According to TASK, the (010) surface of InAl2AsSb2 (Imm2) (19.4 Å film) has a CBM depth below vacuum of 3.72 eV.
According to LDA, PbSnSe2 (101) (P4/nmm) (8.0 Å slab) has a CBM depth below vacuum of 3.90 eV.
According to OFR2, RhAsTe (001) (P213) (12.3 Å slab) has a CBM depth below vacuum of 4.60 eV.
At the r2SCAN+D3(BJ) level, a two-dimensional crystal of strontium dithionate (R3) (4-layer stack) (remark: doubtful) shows a CBM depth below vacuum of 2.09 eV.
At the HSE06 level, Cs2KIrH6 (110) (Fm-3m) (9.3 Å slab) shows a CBM depth below vacuum of 1.50 eV.
According to HSE06, lithium metaplumbate (010) (C2/c) (9.3 Å slab) has a CBM depth below vacuum of 3.61 eV.
According to r²SCAN, Sr5N2S2 (110) (C2/m) (13.4 Å slab) has a CBM depth below vacuum of 2.16 eV.
According to r²SCAN, perovskite sodium iron trifluoride (100) (8.5 Å slab) has a CBM depth below vacuum of 2.79 eV.
According to r²SCAN, chalcopyrite lithium aluminum telluride (110) (6.7 Å slab) has a CBM depth below vacuum of 3.59 eV.
At the HSE12s level, the (11-20) surface of Na2Li2SrP2 (R-3m) (6.6 Å film) shows a CBM depth below vacuum of 2.58 eV.
According to HSE06+D3(BJ), a neutral antimony vacancy (V_Sb) in a sheet of SbTeCl (36 atoms/cell) (remark: doubtful) has a CBM depth below vacuum of 5.06 eV.
At the r²SCAN level, ordered Hg0.5Zn0.5S0.75Se0.25 (010) (Cm) (6.0 Å slab) shows a CBM depth below vacuum of 4.07 eV.